Computed values

Formula; Space group; Case; Method; Result
Ag2ScAlTe4; I-4; -; r2SCAN+rVV10; "rms displacement at 298 K (Ag, c) 0.204 Å; rms displacement at 298 K (Ag, perpendicular to c) 0.203 Å; rms displacement at 298 K (Sc, c) 0.135 Å; rms displacement at 298 K (Sc, perpendicular to c) 0.150 Å; rms displacement at 298 K (Al, c) 0.141 Å; rms displacement at 298 K (Al, perpendicular to c) 0.140 Å"
Ho2NiAs2; P63/mmc; -; r2SCAN; "superconducting temperature at other mu star without 4f moments (0.10) 0.00 K; superconducting temperature at other mu star without 4f moments (0.16) 0.00 K"
monoclinic C6H3KN2O4; #9; electron carriers; r2SCAN with spin–orbit coupling; "highest power factor over relaxation time (300 K) 8.5 ×10¹⁰ W/(m K² s); highest power factor over relaxation time (600 K) 16 ×10¹⁰ W/(m K² s); highest power factor over relaxation time (900 K) 20 ×10¹⁰ W/(m K² s)"
CsIO3; R3m; electrons; r2SCAN with spin–orbit coupling; "Seebeck coefficient at 900 K (doping 1e+18 per cm³) -599 μV/K; Seebeck coefficient at 900 K (doping 1e+19 per cm³) -402 μV/K; Seebeck coefficient at 900 K (doping 1e+20 per cm³) -215 μV/K; Seebeck coefficient at 900 K (doping 1e+21 per cm³) -97 μV/K"